C$_4$Cl$_4$S$_3$ (space group P$\bar{1}$), under biaxial strain of +1.5% in the (001) plane
functional: HSE06+D3
cell length a: 7.992 Å
b-axis length: 8.186 Å
unit-cell parameter c: 8.762 Å
mass per unit volume: 1.865 g/cm3
average nearest-neighbor distance: 1.645 Å
shortest Cl–neighbor distance in the first coordination shell: 1.682 Å

Ga$_5$Al$_3$Se$_7$S (space group P3m1)
functional: rev-vdW-DF2
V/N: 24.6 A^3/atom

Sb$_2$AgTe$_4$ (space group P3m1)
functional: rev-vdW-DF2
density of states within about 0.2 eV of the Fermi energy: 0.481 states/eV per atom

Y7Ni2TeSe (space group Imm2), +0.5% uniaxial strain along [001]
functional: HSE06
elastic strain energy: 0.156 meV atom⁻¹
stress along the uniaxial loading direction (positive for tension): 0.342 GPa